Formula  System  Method  Remark  Result
CH3CO(a) → CH2CO(a) + H(a) on the Pt(111) facet  -  r²SCAN+rVV10//rev-vdW-DF2  not checked against measurements  reaction energy (each species adsorbed separately) -0.05 eV
splitting of AlH(N(CH3)3)* into AlH* and N(CH3)3* on the Al/Ru termination of RuAl(110)  -  r²SCAN+rVV10//rev-vdW-DF2  this method puts whole depositions too far uphill; the slab's lower magnetic state isn't used  reaction energy (each species adsorbed separately) 0.51 eV
Si0.5Ge0.5(100)-(2×1), with one F on each dimer atom  etch step (*Ge)(*Si)GeF2 + F2(g) → (*Ge)GeF3 + *SiF (F2 breaking the Ge-Si back bond; once the site has reacted with 1 F2), at the Ge that starts bonded to F at 1.72, F at 1.78, Si at 2.40 and Ge at 2.43 Å, whose 2.40 Å bond breaks, 1.22 nm² cell  HSE06-D3(BJ)//r²SCAN+rVV10  not checked against measurements; one random arrangement of the alloy  reaction energy (from the separated reactants to the product, at the best site found) -6.53 eV
OCHC(C)CHO(a) → CHC(C)CHO(a) + O(a) on the Ir(100) facet  -  RPBE//rev-vdW-DF2  not checked against measurements  reaction energy (each species adsorbed separately) 0.66 eV
H/GaN(0001)  reaction GeH4(g) + H* → GeH3* + H2(g) (exchange with a surface group; the molecule's H atom bonds to the surface group's H atom, and the rest of the molecule stays on the surface) at a surface Ga atom, H on three top atoms in four, 1.05 nm² cell  rev-vdW-DF2//r²SCAN+rVV10  not checked against measurements  reaction energy (from the separated reactants to the adsorbed products, before desorption) -0.34 eV; desorption energy of the gaseous product -0.09 eV
α-cristobalite SiO2(101) with 4.9 single Si-OH groups per nm²  reaction O-SiH2(NEt2)* + OH → O-SiH2(OH)* + NEt2 (ligand's substitution by a radical; following O-H* + SiH2(NEt2)2 → O-SiH2(NEt2)* + HNEt2; the grafted Si is bonded to one O of the surface), 1.63 nm² cell  r²SCAN+rVV10  not checked against measurements  reaction energy (from the separated reactants to the separated products) -1.32 eV; reaction energy (from the separated reactants to the separated products, at the best site found) -1.62 eV; reaction energy (from the separated reactants to the adsorbed products, before desorption) -2.10 eV; desorption energy of the gaseous product 0.78 eV
the reaction Ru(CH3C(CH)CHC(CH2)CH3)* → Ru* + CH3C(CH)CHC(CH2)CH3* on Ru(10-15) precovered with 13.3 O per nm²  1.35 nm² cell  r²SCAN+rVV10//rev-vdW-DF2  this method puts whole depositions too far uphill; the layer rearranges into a higher form than its reference, and a lower one may exist; the search may have missed a lower arrangement of the layer  reaction energy (each species adsorbed separately) 0.47 eV
bond scission in adsorbed CH3CHC yielding CH2CHC* + H* on the Si/Ti-terminated (131) plane of the C54 polymorph of TiSi2 (Miller indices for a < b < c)  -  RPBE//rev-vdW-DF2  not checked against measurements  reaction energy (each species adsorbed separately) 0.28 eV
the reaction HfF* + H* → Hf* + HF* on Si-terminated HfSi(210) (axes b < c < a)  -  RPBE//rev-vdW-DF2  this method puts whole depositions too far uphill  reaction energy (each species adsorbed separately) 2.38 eV
the reaction AlH3(N(CH3)3)* → AlH3* + N(CH3)3* on Al-terminated NiAl(100)  -  r²SCAN+rVV10//rev-vdW-DF2  this method puts whole depositions too far uphill  reaction energy (each species adsorbed separately) 0.23 eV
SiCl3OC(CH3)(CHC(CH3)(O))* → acac* + SiCl3* step on ScSi(010) (Sc/Si termination, axes c < a < b)  acac: acetylacetonate  optB88-vdW//rev-vdW-DF2  not checked against measurements; a lower, chelated state may have been missed  reaction energy (each species adsorbed separately) -1.68 eV
SiH2I2* dissociating into SiHI2* and H* on Ni/Si-terminated NiSi (111) precovered with 1.9 1-dimethylamino-2-propoxide per square nanometre  1.54 nm² cell, dmap: 1-dimethylamino-2-propoxide  r²SCAN+rVV10//rev-vdW-DF2  not checked against measurements; the layer rearranges into a lower form than its reference; the layer has a lower arrangement that the search missed  reaction energy (each species adsorbed separately) -1.37 eV
adsorbed CH3CHCH2 → adsorbed CH3CCH2 + adsorbed H on η2-CuAl(001) with Al/Cu termination, lattice axes labelled so that b < c < a  -  RPBE//rev-vdW-DF2  not checked against measurements  reaction energy (each species adsorbed separately) 0.78 eV
reaction Rh(acac)(CO)* → Rh(acac)* + CO* on Rh(100)  acac: acetylacetonate  optB88-vdW//rev-vdW-DF2  this method puts whole depositions too far uphill  reaction energy (each species adsorbed separately) 0.17 eV
reaction Hf(HN(CH3)2)(N(CH3)2)Cp(NH)* → Hf(N(CH3)2)Cp(NH)* + HN(CH3)2* on Hf/N-terminated HfN(100)  -  RPBE//rev-vdW-DF2  this method puts whole depositions too far uphill  reaction energy (each species adsorbed separately) -1.37 eV
otherwise clean (110)-oriented GaSb surface  reaction PH2* → PH* + H* (decomposition of an adsorbed fragment; the group's H moves to a surface Sb atom that is three or more bonds from its site, and its P atom bonds to a surface Ga atom that is two bonds from its site) at two bonded surface atoms (Ga-PH2 and Sb-H), 1.58 nm² cell  r²SCAN+rVV10  not checked against measurements; the surface rearranged as it relaxed  reaction energy 1.63 eV; reaction energy (to the product, at the best site found) 0.62 eV
otherwise H-covered Si(001)-2×1  reaction Ga(CH3)2* + H* → GaCH3* + CH4(g) (elimination from an adsorbed fragment; the group's CH3 leaves with the other site's H, and its Ga atom bonds to that site) at the two atoms of one dimer (Si-Ga(CH3)2 and Si-H), 2.36 nm² cell  rev-vdW-DF2//r²SCAN+rVV10  not checked against measurements  reaction energy (to the separated products) 0.82 eV; reaction energy (to the adsorbed products, before desorption) 0.68 eV; desorption energy of the gaseous product 0.15 eV
ScF3(100) at its fivefold site  ligand transfer F* + Si(CH3)3(NMe2) → NMe2* + SiF(CH3)3, which hands NMe2 to a top Sc atom (originally bonded to 5 F), 1.62 nm² cell  r²SCAN+rVV10  not checked against measurements; the product has a lower form  reaction energy (from the separated reactants to the separated products) 0.75 eV; desorption energy of the gaseous product 1.27 eV
HCHO* → CH2* + O* on Mo(110) precovered with 8.9 Cl/nm²  1.12 nm² cell  r²SCAN+rVV10//rev-vdW-DF2  not checked against measurements; the layer rearranges into a higher form than its reference, and a lower one may exist  reaction energy (each species adsorbed separately) -1.63 eV
reaction Zr(cyclo[CCHCHCHCH])(CH3)2(Cp)* → Zr(CH3)2(Cp)* + cyclo[CCHCHCHCH]* on Al-terminated D023-ZrAl3(110)  -  rev-vdW-DF2  this method puts whole depositions too far uphill  reaction energy (each species adsorbed separately) -0.15 eV
the reaction CH3CHCH2N(CH3)CH3* → CH3CHCH2* + N(CH3)2* on Al/Cu-terminated θ-CuAl2(101)  -  RPBE//rev-vdW-DF2  not checked against measurements  reaction energy (each species adsorbed separately) -0.25 eV
amorphous Hf2Si2O5N2  reaction Si-N + H2 → Si-H + H-N of one molecule with one Si-N bond, at one 1.68 Å bond picked as typical, with the attacked Si bonded to 2 O and 2 N, and the leaving N to 2 Si and 1 Hf at angles of 126° and 134° to the bond  r²SCAN on r²SCAN+rVV10 geometries  the same calculation in r2SCAN+rVV10 missed its lab check on reaction energies; a learned potential made the glass; the search is unsure in glasses with a metal; the attacked bond doesn't fully break  reaction energy (from the free gas and the empty glass, negative if favourable) 1.53 eV
fluorine-terminated germanium (110) with one Ge-F bond per top-layer atom  etch step (*Ge)GeF3 + HF(g) → *GeH + GeF4(g) (HF breaking the last Ge-Ge back bond; once the site has reacted with 2 F2), 1.36 nm² cell  RPBE//r²SCAN+rVV10  not checked against measurements; may include the relief of strain in an etched pit; other bonds change too  reaction energy (from the separated reactants to the separated products) -1.49 eV; reaction energy (from the separated reactants to the adsorbed products, before desorption) -0.92 eV; desorption energy of the gaseous product -0.57 eV
the reaction HCO* → CH* + O* on Si/Ti-terminated Ti5Si3(0001)  -  rev-vdW-DF2  not checked against measurements; the program warned about an electronic state; an adsorbed atom has sunk below the surface  reaction energy (each species adsorbed separately) -2.53 eV